First-principles data

Q: What does PBEsol give for neutral V_Ge (site 4 of 4) in Ba₃Ge₁₆Ir₄ (Fmmm, no. 69) (46-atom cell, from the pure elements)?
A: The formation energy is 1.67 eV.

Q: What does LDA give for neutral V_O (next to 2 Ga and 1 Ta) in Ga₂O₈SbTa (Cmmm, no. 65) (24-atom cell, from the pure elements) (remark: doubtful: it includes the strain energy of another functional's geometry)?
A: The formation energy is 5.13 eV.

Task: estimate the r2SCAN result for neutral As_Ga (site 1 of 5) in ordered Ga₀.₆₂₅Al₀.₃₇₅As (P1, no. 1) (32-atom cell, from the pure elements).
Answer: formation energy 2.23 eV

Task: estimate the r2SCAN+rVV10 result for a neutral S-on-Se antisite (site 3 of 4) in Pb8SSe7 (Pmmm) (32-atom cell, from the pure elements).
Answer: formation energy -0.05 eV

Q: What does PBEsol give for neutral V_Ta (site 2 of 3) in Mo₄Ta₃Ti (P4/mmm, no. 123) (32-atom cell, from the pure elements)?
A: The formation energy is 4.53 eV.

Q: What does SevenNet-l3i5 (machine-learned potential) give for neutral Auᵢ in AuPd₈Sr₃ (C2/m, no. 12) (36-atom cell, from the pure elements) (remark: doubtful: a label or description may not fit the structure that was computed)?
A: The formation energy is 1.16 eV.

Q: What does PBEsol give for a neutral Se interstitial in Ca8N4Se (I-4m2) (26-atom cell, from the pure elements)?
A: The formation energy is -3.45 eV.

Task: estimate the PBEsol result for neutral V_Ti in C49-Si₂Ti (30-atom cell, Ti-rich).
Answer: formation energy 3.00 eV

Task: estimate the OFR2 result for neutral V_W in Mo₂Te₈TiW (P6̄m2, no. 187) (48-atom cell, from the pure elements) (remark: doubtful: it includes the strain energy of another functional's geometry).
Answer: formation energy 2.55 eV

Q: What does HSE06 give for neutral V_O (next to 2 Fe) in Ba₃Fe₂HfO₉ (P3̄m1, no. 164) (30-atom cell, from the pure elements) (remark: doubtful: it includes the strain energy of another functional's geometry)?
A: The formation energy is -0.23 eV.

Task: estimate the PBEsol result for neutral V_C in CCr₂Hf₄N₅ (P3̄m1, no. 164) (48-atom cell, from the pure elements).
Answer: formation energy 1.92 eV

Q: What does PET-OMat-S (machine-learned potential) give for neutral V_Hf (8-fold site) in FeHf₃Ru₄ (P4/mmm, no. 123) (32-atom cell, from the pure elements)?
A: The formation energy is 4.60 eV.

Task: estimate the r2SCAN result for neutral V_Mn (site 1 of 2) in GeMn₄S₈ (R3̄m, no. 166) (26-atom cell, from the pure elements).
Answer: formation energy 1.60 eV

Q: What does PBEsol give for neutral V_Sc in MgRh₄Sc (F4̄3m, no. 216) (24-atom cell, from the pure elements)?
A: The formation energy is 4.84 eV.

Task: estimate the r2SCAN+D3(BJ)-ATM result for neutral V_Al (12-fold site) in Al₄Ca₂CuPd (Amm2, no. 38) (32-atom cell, from the pure elements).
Answer: formation energy 2.03 eV

Q: What does PET-OMat-S (machine-learned potential) give for neutral V_Sr in AgAl₂MgSr (Imm2, no. 44) (25-atom cell, from the pure elements)?
A: The formation energy is 2.68 eV.

Task: estimate the vdW-DF result for neutral Sb_In (site 3 of 5) in GaIn₅P₄Sb₂ (P3m1, no. 156) (36-atom cell, from the pure elements) (remark: doubtful: it includes the strain energy of another functional's geometry).
Answer: formation energy 1.65 eV

Task: estimate the PBEsol result for neutral Cᵢ in Ga₂Mg₂Pt₃ (R3̄m, no. 166) (28-atom cell, from the pure elements).
Answer: formation energy 3.62 eV

Q: What does WC give for neutral V_Rh in Mg₆PtRh (C2/m, no. 12) (32-atom cell, from the pure elements) (remark: doubtful: it includes the strain energy of another functional's geometry)?
A: The formation energy is 1.29 eV.

Q: What does PBEsol give for neutral S_Sn in HgS₃Sn₂ (I4/mmm, no. 139) (30-atom cell, from the pure elements)?
A: The formation energy is 1.57 eV.

Task: estimate the PBEsol result for neutral V_Al (site 2 of 3) in Al₅PtRh₄ (P4/mmm, no. 123) (40-atom cell, from the pure elements).
Answer: formation energy 2.07 eV

Q: What does SevenNet-l3i5 (machine-learned potential) give for neutral V_Sc (8-fold site) in CuRh₂Sc₄Zn (R3̄m, no. 166) (32-atom cell, from the pure elements)?
A: The formation energy is 1.98 eV.

Q: What does PET-OMat-S (machine-learned potential) give for neutral V_In in In₂ScZn (P4/mmm, no. 123) (32-atom cell, from the pure elements)?
A: The formation energy is 1.06 eV.

Task: estimate the BEEF-vdW result for neutral V_Zr (site 2 of 2) in InZr₃ (I4/mmm, no. 139) (36-atom cell, Zr-rich) (remark: doubtful: it includes the strain energy of another functional's geometry).
Answer: formation energy 2.04 eV